Computed values

Calculations on H2O adsorbed on a full inhibitor layer of aniline (bound by aniline + OH* → C6H6N* + H2O; 4.2 per nm²) on a-HfO2 with a surface OH coverage of 6.7 per nm² (1.19 nm² slab cell, gas phase at 10 Pa) with transition-state theory on optB88-vdW//r2SCAN+rVV10 (remark: r2SCAN+rVV10 missed its lab check on layers' densities and losses; one patch of a glass that a learned potential made) yield a log10 of the equilibrium fractional coverage by the intact molecule, ignoring reactions (250 °C) of -3.4.